3C-silicon carbide [F-43m, no. 216], bromine substituting for carbon; r2SCAN with HSE06 band edges (remark: an unsure finite-size correction); transition level above valence band (+3/+2) 1.42 eV; transition level below conduction band (+3/+2) 0.81 eV
hafnia (HfO2) [Pca2_1, no. 29], hafnium vacancy, spin magnetic moments of 0 and 1 μB in charge states -2 and -3, respectively, metastable in charge state -2; HISS (remark: one charge is never the lowest (negative U); this method missed its lab check); transition level above valence band (-2/-3) 2.18 eV; transition level below conduction band (-2/-3) 4.79 eV
β-silicon nitride [P6_3/m, no. 176], selenium substituting for nitrogen, N site with 3 Si ligands, mean bond length 1.73 Å, net spin moment 0 μB when the charge is +1 and 1 μB when it is 0, metastable geometry at charge +1; DD-r2SCAN (remark: one charge is never the lowest (negative U)); transition level above valence band (+1/0) 4.47 eV; transition level below conduction band (+1/0) 2.48 eV
ordered In0.75Al0.25As [P-43m, no. 215], interstitial fluorine atom, ordered alloy; hybrid DFT (HSE06) (remark: a lower state may be missing; spin-orbit coupling matters here, and is left out; this method missed its lab check); transition level above valence band (+1/-1) 0.22 eV; transition level below conduction band (+1/-1) 0.82 eV
zinc-blende Ge0.5Si0.5 [F-43m, no. 216], interstitial silver atom; r2SCAN with HSE06 band edges + a hydrogenic model with r2SCAN's band mass (remark: a lower state may be missing; less sure for a partly filled d or f shell); transition level above valence band (+1/0) 1.07 eV; transition level below conduction band (+1/0) 0.02 eV
IGZO (InGaZnO4) [P2/m, no. 10], iron substituting for gallium, ordered cations, spin moment of 4 μB in the +1 charge state and 5 μB in the 0 charge state; HISS (remark: this method missed its lab check); transition level above valence band (+1/0) 0.74 eV; transition level below conduction band (+1/0) 3.31 eV
ordered Hf0.5Zr0.5O2 [P2_1, no. 4], interstitial fluorine atom, ordered alloy; DD-RSH-CAM (remark: a lower state may be missing; the guest may have taken a host atom's site; a charge may not be stable; the carriers may be the host's own; this method missed its lab check); transition level above valence band (+3/+2) 1.02 eV; transition level below conduction band (+3/+2) 5.72 eV; transition level above valence band (+2/+1) 1.24 eV; transition level below conduction band (+2/+1) 5.50 eV
BN [F-43m], interstitial Ti; G₀W₀@r2SCAN + r2SCAN relaxation energies (remark: a lower state may be missing; not converged with the cell's size; less sure for a partly filled d or f shell; a charge may not be stable; the host's gap may be too narrow; not checked against measurements); transition level above valence band (+1/0) 3.62 eV
Cl on Se's site in free-standing monolayer 2H-WSe2; hybrid DFT (HSE06) (remark: such values missed their lab check); transition level above valence band (+1/0) 1.34 eV; transition level below conduction band (+1/0) 0.73 eV; transition level relative to the vacuum level (+1/0) -4.13 eV; transition level above valence band (0/-1) 2.10 eV; transition level below conduction band (0/-1) -0.03 eV; transition level relative to the vacuum level (0/-1) -3.37 eV
2H-MoS2 [P63/mmc], Ir on Mo's site; r2SCAN+rVV10 with HSE06 band edges (remark: spin-orbit coupling matters here, and is left out; less sure for a partly filled d or f shell); transition level above valence band (+1/0) 0.60 eV; transition level below conduction band (+1/0) 0.88 eV; transition level above valence band (0/-1) 0.85 eV; transition level below conduction band (0/-1) 0.62 eV
diamond cubic silicon, interstitial rhodium atom, μ_tot(q = +1) = 2 μB, μ_tot(q = 0) = 1 μB; hybrid DFT (HSE06); transition level above valence band (+1/0) 0.17 eV; transition level below conduction band (+1/0) 0.97 eV
Ni_S defect in a free-standing 2H-WS2 monolayer; r2SCAN+rVV10 + spin-orbit coupling (remark: such values missed their lab check); transition level above valence band (0/-1) 1.71 eV; transition level below conduction band (0/-1) 0.00 eV; transition level relative to the vacuum level (0/-1) -4.01 eV
monoclinic zirconium dioxide, niobium substituting for zirconium; r2SCAN with HSE06 band edges (remark: less sure for a partly filled d or f shell; the host's gap may be too narrow; this method missed its lab check); transition level above valence band (+1/0) 3.92 eV; transition level below conduction band (+1/0) 1.28 eV; transition level above valence band (0/-1) 4.42 eV; transition level below conduction band (0/-1) 0.79 eV
magnesium aluminum oxide spinel [Fd-3m, no. 227], arsenic substituting for magnesium; hybrid DFT (HSE06) (remark: the host's gap may be too narrow); transition level above valence band (+3/+1) 2.95 eV; transition level below conduction band (+3/+1) 4.23 eV; transition level above valence band (+1/0) 4.64 eV; transition level below conduction band (+1/0) 2.55 eV; transition level above valence band (0/-1) 5.58 eV; transition level below conduction band (0/-1) 1.60 eV
substrate-free 1L 2H-MoSe2 with one Hf adatom; r2SCAN+rVV10 (remark: such values missed their lab check); transition level above valence band (+2/+1) -0.32 eV; transition level below conduction band (+2/+1) 1.89 eV; transition level relative to the vacuum level (+2/+1) -5.90 eV
ferroelectric LiTaO3 [R3c], Ti on Ta's site; hybrid DFT (HSE06) (remark: less sure for a partly filled d or f shell; the host's gap is unsure; this method missed its lab check); transition level above valence band (+3/+2) 1.26 eV; transition level below conduction band (+3/+2) 4.23 eV; transition level above valence band (-1/-2) 4.71 eV; transition level below conduction band (-1/-2) 0.78 eV
interstitial tellurium within the layer of free-standing single-layer 2H-MoTe2; rev-vdW-DF2 (remark: the same atoms are lower as another defect; an unsure charge correction; such values missed their lab check); transition level above valence band (-1/-2) 1.76 eV; transition level below conduction band (-1/-2) -0.65 eV; transition level relative to the vacuum level (-1/-2) -3.32 eV
Sn_i in amorphous SiO2, mean over the most stable site of each cell; r2SCAN+rVV10 on r2SCAN geometries (remark: not checked against measurements; a learned potential made the glass); transition level above valence band (+2/+1) 2.48 eV; transition level above valence band (+1/0) 3.58 eV
quartz (silicon dioxide) [P3_221, no. 154], rhenium substituting for silicon; r2SCAN with HSE06 band edges (remark: spin-orbit coupling matters here, and is left out; less sure for a partly filled d or f shell; a charge may not be stable; an unsure finite-size correction; the host's gap may be too narrow); transition level above valence band (-2/-3) 7.78 eV; transition level below conduction band (-2/-3) 0.01 eV
monoclinic gallium(III) oxide, complex formed by carbon substituting for oxygen and carbon substituting for oxygen, minimum-energy configuration at every charge state; DD-r2SCAN (remark: not checked against measurements); transition level above valence band (+2/+1) 3.55 eV; pressure coefficient of the transition level's height above the valence band (+2/+1) -12 meV/GPa; pressure coefficient of the transition level's depth below the conduction band (+2/+1) 56 meV/GPa
Ge on Sn's site beside a vacancy of S in free-standing monolayer 1T-SnS2; dielectric-dependent range-separated hybrid r2SCAN (remark: such values missed their lab check); transition level above valence band (+2/+1) 1.50 eV; transition level below conduction band (+2/+1) 2.08 eV; transition level relative to the vacuum level (+2/+1) -6.52 eV; transition level above valence band (+1/0) 1.89 eV; transition level below conduction band (+1/0) 1.69 eV; transition level relative to the vacuum level (+1/0) -6.13 eV
α-Al2O3 [R-3c], Ru on Al's site; G₀W₀@r2SCAN + r2SCAN relaxation energies (remark: less sure for a partly filled d or f shell; a charge may not be stable; an unsure finite-size correction; the host's gap may be too narrow; not converged with the cell's size; not checked against measurements); transition level above valence band (-1/-5) 8.57 eV